First-principles data

When a neutral S interstitial (Sᵢ) in Hg₃Cd₃SSe₅ (P3m1) (36-atom cell, μi = μi(pure element)) is calculated with PBEsol, the defect formation enthalpy ΔHf is 1.18 eV.

We ran PET-OMat-S (machine-learned potential) on neutral N at an interstitial site (Nᵢ) in Sc₂BC₂ (I4/mmm) ((001) biaxial strain ε = -0.75%, 25-atom cell, relative to the pure elements) and found that its defect formation enthalpy ΔHf is 0.01 eV.